Calculated properties

Calculations on B2Ir5Mn2Zn (P4/mbm) with r²SCAN yield a magnitude of the Mn spin magnetic moment with spin-orbit coupling of 3.99 μ_B.